Simulation summary

a mean-field microkinetic model on optB88-vdW//rev-vdW-DF2 (worse than guessing on published processes) predicts that thermal ALD of NiSi on Ni/Si-terminated NiSi(010) (axes b < a < c) from Ni(CO)4, then Si2Cl6, then H2 (doses: 10 Pa for 2 s then 100 Pa for 10 s then 100 Pa for 10 s, with 5 s purges) (remark: this model missed its lab check; growth from the precursor alone may be false; the model has no sink for the precursor's carbon, so any that stays limits growth; saturation is unsure, as dense layers rebuild the surface; unlimited, CVD-like growth from an endless supply of gas, off the film's composition) has a net Ni growth per cycle (100 °C) of 15 atoms/nm² and a net Si growth per cycle (100 °C) of 0.00 atoms/nm². transition-state theory with Eckart tunneling on CCSD(T)//ωB97X-D3(BJ) predicts that the gas-phase protolysis WOCl4 + HBr → WOBrCl3 + HCl (remark: the same calculation in ωB97M-V missed its lab check on rates; its basis overbinds saddles with such heavy atoms, so the barrier is probably too low) has a log10 of the rate constant in cm³ molecule⁻¹ s⁻¹ (100 °C, high-pressure limit) of -18.9, a log10 of the rate constant in cm³ molecule⁻¹ s⁻¹ (200 °C, high-pressure limit) of -17.7, a log10 of the rate constant in cm³ molecule⁻¹ s⁻¹ (300 °C, high-pressure limit) of -16.9 and a log10 of the rate constant in cm³ molecule⁻¹ s⁻¹ (400 °C, high-pressure limit) of -16.3. transition-state theory on RPBE with r2SCAN+rVV10's prefactor gives an isolated Os adatom on W(100) (remark: the same calculation in r2SCAN+rVV10 missed its lab check on barriers; the prefactor is assumed, and may be tenfold off) a rate per path of exchange with a surface atom (25 °C) of 3.4e-17 s⁻¹, a rate per path of exchange with a surface atom (100 °C) of 2.1e-11 s⁻¹, a rate per path of exchange with a surface atom (250 °C) of 8e-05 s⁻¹ and a rate per path of exchange with a surface atom (400 °C) of 0.36 s⁻¹. optB88-vdW//rev-vdW-DF2 gives the elementary step SiH2I2* → SiHI2* + H* on the Co/Si-terminated CoSi(100) surface precovered by 2.6 acac nm⁻² (1.56 nm² cell, acac: acetylacetonate) (remark: the same calculation in rev-vdW-DF2 missed its lab check on clean surfaces' barriers; it may split as it lands) an activation barrier from the adsorbed reactant of 0.21 eV. rev-vdW-DF2//r2SCAN+rVV10 predicts that the reaction HI(g) → I(surface) + 1/2 H2(g) on ruthenium (10-10) surface, bare before adsorption, with 2.2 × 10¹⁴ I atoms/cm² adsorbed (0.92 nm² supercell) (remark: r2SCAN+rVV10 missed its lab check; r2SCAN+rVV10's magnetism here may be an artefact) has a mean reaction energy (from zero up to this coverage) of -2.43 eV. DFT (r2SCAN) gives an added hydrogen atom in amorphous W4N (highest transition state along the easiest infinite diffusion path in a single cell, W neighbor distances 1.85/1.87/1.88 Å) (remark: a learned potential made the glass) a Bader charge of H of -0.49 e, a rough partial volume of H of 2.5 Å³ and a largest displacement of a host atom (one of W) of 0.18 Å. r2SCAN with semicore states predicts that an O atom (bonded to 1 In and 2 Ga at 1.87 to 2.18 Å) in amorphous In-Ga oxide (In:Ga = 1:1) (defect-free, quenched sample 7) (remark: such values missed their lab check; a learned potential made the glass; the sign means little, as η is near 1) has a quadrupole coupling C_Q of ¹⁷O of -4.49 MHz. LAK on r2SCAN geometries gives heavily Bi-doped Si3Ge (P-4m2) with 3.12% substitution on the Ge sublattice (3.8×10²⁰ cm⁻³) (ordered alloy, periodic dopants in charge state q = 0, undoped lattice parameters from r2SCAN, w/o SOC) (remark: the same calculation in HSE06 missed its lab check; the sampled k-points may miss some valleys) an optical effective mass of the electrons of 0.426 m_e and a unscreened plasma energy of 1.10 eV. r2SCAN on HSE06 geometries predicts that a defect pair of a substitutional F impurity at the O site and a substitutional Zr impurity at the Si site in quartz (silica) in P3_221, trigonal (charge 0, spin 1/2, about C1 symmetry, nucleus: Zr with 3 O at 1.92 to 1.95 Å and 1 F at 2.24 Å, part of the defect and with the most spin) (remark: this charge is never the stable one) has a net spin on the atom (in its Voronoi cell) of 0.473 electrons. r2SCAN+rVV10 predicts that the reaction SiH3(NiPr2) → SiH3* + NiPr2* (dissociative adsorption) on bare GaN(10-10) (cell area 0.99 nm²) has a highest occupied level of the slab (before the step, relative to vacuum) of -5.87 eV and a lowest unoccupied level of the slab (before the step, relative to vacuum) of -3.95 eV. PBE0-D3(BJ) on r2SCAN+rVV10 geometries gives the reaction Ge-Se + H2O → Ge-OH + H-Se of one molecule with one Ge-Se bond in amorphous GeSe (at one 2.37 Å bond picked as typical, with the attacked Ge bonded to 2 Se and 2 Ge, and the leaving Se to 2 Ge at an angle of 107° to the bond) (remark: the same calculation in r2SCAN+rVV10 missed its lab check on reaction energies; a learned potential made the glass) a reaction energy (from the free gas and the empty glass, negative if favourable) of 1.03 eV. r2SCAN+rVV10//rev-vdW-DF2 predicts that the reaction Pt(acac)2(g) + 19 O3(g) → Pt(s) + 6 CO2(g) + 4 CO(g) + 19 O2(g) + 7 H2O(g) (acac: acetylacetonate) (remark: this method missed its lab check, putting depositions too far uphill) has an electronic reaction energy of -69.00 eV, a reaction free energy with each gas at 1 bar (200 °C) of -80.40 eV, a reaction free energy with each gas at 1 bar (300 °C) of -82.76 eV and a reaction free energy with each gas at 1 bar (400 °C) of -85.08 eV.